Within DFT-PBEsol, CdZn2S3 (P3m1) (-1.6% biaxial strain in the (0001) plane) is found to have an average electron effective mass of 0.15 m_e. Within LAK, tetragonal Ba₂ZrSnO₆ (#123) (+2.4% biaxial strain parallel to (110)) (remark: doubtful) is found to have a hole effective mass (harmonic mean over directions) of 1.338 m_e. trigonal MgCdZn₂O₄ (#156) was studied in PET-OMAD-S (machine-learned potential), where its V/N equals 12.8 Å³/atom. cubic ZnAg₆Cl₈ (#225) was studied in PET-OMat-S (machine-learned potential), where its C44 equals 4.13 GPa. monoclinic V₄In₂O₉ (#12) was studied in PBE+U, where its highest spin magnetic moment among all atomic sites equals 1.120 μB. rhombohedral In₂PAs (#166) was studied in DFT-PBEsol, where its lowest Γ-point phonon frequency excluding acoustic modes (imaginary reported as negative) equals 97.54 cm-1. Within rev-vdW-DF2, trigonal WZrSe₄ (#156) is found to have a volumetric mass density of 7.186 g/cc, an average distance from each atom to its closest neighbor of 2.625 Å, an a-axis lattice constant of 3.552 Å, a cell parameter along the c axis of 12.50 Å and a mean Zr-site bond distance (CN = 6) of 2.663 Å. orthorhombic SnO (#57) was studied in rev-vdW-DF2, where its volumetric mass density equals 6.162 g/cc, its average distance from each atom to its closest neighbor equals 2.157 Å, its a-axis lattice constant equals 5.872 Å, its lattice constant b equals 5.516 Å, its cell parameter along the c axis equals 4.484 Å and its mean Sn-site bond distance (CN = 4) equals 2.274 Å. As measured, SnO (tetragonal, P4/nmm) has a density of 6.446 g/cm³.